vdW-DF2 gives Fe₄SbAs (No. 74) a density of states within about 0.4 eV of the Fermi level of 0.827 states/eV per atom, a spin polarisation near the Fermi level of -26.80 % and a largest spin moment on one atom of 2.650 μB. TM predicts that TiTaGe₂As₂ (No. 99) has a density of states within about 0.4 eV of the Fermi level of 0.277 states/eV per atom.